Calculated properties

LiAl (Fd-3m), interstitial C next to a vacancy of Li, in a hole beside the vacant site by RPBE (remark: not checked against measurements; may depend on the cell's size) -> formation energy relative to that of another arrangement of the same pair -0.18 eV